Al2Bi2CaO7 [R32] by HSE06 -> computed band gap 4.59 eV
NbNiRuZn [I-4m2] by r²SCAN -> interband ε2 (0.5 eV) 33, interband ε2 (0.75 eV) 34, interband ε2 (1 eV) 26, interband ε2 (1.25 eV) 28, interband ε2 (1.5 eV) 31, interband ε2 (2 eV) 35